DFT results

LiRhCl4 in P2/m, monoclinic was studied in r2SCAN+rVV10 shifted to the HSE06 gap, where its refractive index at 589 nm at 44° to the c axis equals 2.16, its refractive index at 589 nm for light polarized at 43° to a equals 2.20 and its refractive index for 589 nm light polarised parallel to the b-axis equals 2.31.
Within DFT-r2SCAN, Ca2Ir3Al in P6_3/mmc, hexagonal is found to have an avg. Bader vol. (Ca) of 12.2 Å³, an avg. Bader vol. (Ir) of 25.1 Å³ and an avg. Bader vol. (Al) of 6.8 Å³.
Al2Se3 in Imm2, orthorhombic was studied in r2SCAN with spin–orbit coupling, where its E_g (r2SCAN+SOC) equals 1.95 eV. When Al2Se3 (defect wurtzite, P63mc) is measured, the band gap is 3.1 eV (300 K).
Within DFT-r2SCAN, CsPuF3 in C2/m, monoclinic is found to have an effective mass of electrons of 37.00 m0.
CsP2IO8 in C2/m, monoclinic was studied in r2SCAN with spin–orbit coupling, where its E_g (r2SCAN+SOC) equals 2.66 eV.
Mn4ZnInC2 in P-6m2, hexagonal was studied in DFT-r2SCAN, where its ε_1 at 633 nm equals 4.4 and its imaginary dielectric function ε_2(633 nm) equals 21.
Within DFT-HSE06, GeSCl in Cm, monoclinic is found to have a computed E_g of 2.42 eV.
Within DFT-r2SCAN, Ca3Ga2Ge2 in Immm, orthorhombic (remark: metallic, and in good metals electrons carry most of the heat) is found to have a K/G of 1.33, a speed of longitudinal sound waves of 5.14 km/s, a S-wave velocity V_S of 3.15 km/s, a Debye-averaged speed of sound of 3.48 km/s, a characteristic Debye temperature Θ of 359 K and a minimal lattice thermal conductivity (k_min) of 0.77 W/(m K).